Calculated properties

vdW-DF3-opt2 predicts that barium zirconium selenide in Pnma has a calculated density of 5.73 g cm⁻³ and an energy above the lowest-energy combination of other phases of -33 meV atom⁻¹. RPBE gives a (0 0 1)-oriented GaNiY4Ca2Ge4 surface in P21/m an adsorption energy of intact N2 (RPBE) of -1.73 eV. r2SCAN+rVV10 gives Bi2Sr4O in I4mm a calculated E_gap of 1.2 eV. r2SCAN meta-GGA gives a neutral Sc vacancy in ScAsS in Cmce (Sc-rich) a ΔEf of 6.3 eV. r2SCANh predicts that ReTa5La3Rb3O21 in P1 has a calculated E_gap of 1.8 eV. GGA-PBEsol gives Zr4SnB2N2 in P63mc a bulk modulus B of 197 GPa. r2SCAN meta-GGA predicts that GaCu3Mg2 in R-3m has a volume per atom of 15 Å³ per atom. r2SCAN meta-GGA gives the (20-21) surface of MgO in P-6m2 (remark: may be polar) a specific surface energy of 1.9 J/m^2. When MgO (Fm-3m) is measured, the mean surface energy is 1 J/m² (298 K). r2SCAN+rVV10 predicts that a (1 0 0)-oriented Pt4Br7F9 surface in Pm (remark: from the mean of two unlike faces) has an electron affinity (semilocal DFT) of 6.66 eV and an ionisation energy I at the semilocal level of 7.38 eV. r2SCAN+U ΔSCF, scaled to measurement predicts that La8Rb8Cs16H4OF42 in P1 (site: La1) has an estimated position of the lowest-energy 4f–5d absorption of trivalent cerium of 1.92 eV. an optimally tuned hybrid (PBE-based, with a spin-orbit correction) gives TiBe4PbO7 in P63mc a calculated optimally tuned hybrid-functional separation between the lowest direct gap and the fundamental gap of 0.00 eV. r2SCAN meta-GGA gives a (10-10)-oriented TaBe3N3 surface in P63/mmc a work function φ of 3.6 eV. HSE06 hybrid DFT gives BaYbS2 in R-3m a calculated minimum direct band gap of 0.86 eV. r2SCAN+rVV10 predicts that NbS2 in P-62c has a calculated density of 4.24 g cm⁻³, an energy above the lowest-energy combination of other phases of 16 meV atom⁻¹, a cohesive energy (E_coh) of 5.52 eV atom⁻¹ and a N(EF) of 0.52 per eV per atom. When NbS2 (R3m) is measured, the density is 4.54 g/cm³. When NbS2 (phase not stated) is measured, the cohesive energy is 5.68 eV per atom. HSE06 hybrid DFT gives Bi14O34S5 in C2 a calculated E_gap of 1.9 eV. r2SCAN meta-GGA gives SrIr2SiAs in P4/mmm a Wulff-shape surface energy Σγ_hkl A_hkl/ΣA_hkl of 0.99 J/m^2, a fraction of the Wulff shape covered by the predominant {hkl} family of 30 %, a Wulff shape flatness of 1.82, a Wulff shape elongation of 1, an equilibrium crystal shape (ECS) sphericity Ψ of 0.90 and a ΔEf (5 nm particle) of -0.682 eV atom⁻¹. r2SCAN meta-GGA predicts that CdIr5NiMgB2 in P2/m has a calculated density of 15.04 g cm⁻³, an energy above the lowest-energy combination of other phases of 43 meV atom⁻¹, a cohesive energy (E_coh) of 5.80 eV atom⁻¹ and a N(EF) of 0.43 per eV per atom. r2SCAN meta-GGA predicts that Hf3Ir2ZnSb4 in I-42d has a calculated density of 11.93 g cm⁻³ and a cohesive energy (E_coh) of 4.98 eV atom⁻¹. r2SCAN meta-GGA predicts that Au5Li in P6/mmm has a bulk modulus B of 104 GPa. r2SCAN+rVV10 gives a (0001)-oriented Zr3InS6 surface in R-3 a work function φ of 4.3 eV. r2SCAN meta-GGA gives Al6InAg24GdF48 in P1 (remark: the magnetic order is undecided) a largest local moment of 6.85 Bohr magnetons, a magnetic polarization J of 0.08 T and an energy by which FM order is favored over the best competing order of 0.0 meV per magnetic atom. r2SCAN meta-GGA predicts that a (0 0 1)-oriented Hg2Rh5Mg4 surface in I4/mmm has a specific surface energy of 0.4 J/m^2. r2SCAN+rVV10 predicts that CdCuLiSiSe2S2 in C2 has a shear modulus μ of 22 GPa and an elastic modulus of 57 GPa. r2SCAN+rVV10 predicts that a (0 1 0)-oriented actinium iodide surface in Cmcm has an IP of 6.4 eV.